First-principles data

Formula  Space group  Method  D(E) averaged from about 0.2 eV below to about 0.2 eV above E_F [states/eV per atom]
AgNiTe  P4/nmm, No. 129  HISS  0.334
Mo4RuNb  Cmmm, No. 65  LDA  0.860